r²SCAN on HSE06 geometries run on monoclinic ZrO2 (space group P21/c), Ca on Zr's site next to Cl on O's site, charge -2, spin 1/2, on the O site with 3 Zr at a mean 2.09 Å, about C1 symmetry, nucleus: Cl with 2 Zr at 2.44 to 2.47 Å, 3 O at 2.62 to 2.78 Å and 1 Ca at 2.66 Å, part of the defect, 2.47 Å from the atom with the most spin (remark: the isotropic part lacks core polarization; in a test radical the isotropic part was over 25% off the all-electron value) finished: Fermi contact term for ³⁵Cl = -1.16 MHz, anisotropic HFCC b for ³⁵Cl (A∥ = a_iso + 2b) = -0.23 MHz
PBEsol on HSE06 geometries run on alpha-Al2O3 (space group R-3c), Cl on O's site next to Y on Al's site, charge +2, spin 1/2, about C1 symmetry, nucleus: Cl with 3 Al at 2.15 to 2.25 Å and 1 Y at 2.55 Å, part of the defect, 6.12 Å from the atom with the most spin (remark: the isotropic part lacks core polarization; in a test radical the isotropic part was over 25% off the all-electron value) finished: Fermi contact term for ³⁵Cl = 0.74 MHz, anisotropic HFCC b for ³⁵Cl (A∥ = a_iso + 2b) = 1.62 MHz